First-principles data

1. Sn3GeO8 (Immm): DFT (PBEsol) mean interatomic distance between germanium and its 6 nearest neighbouring atoms 1.935 angstrom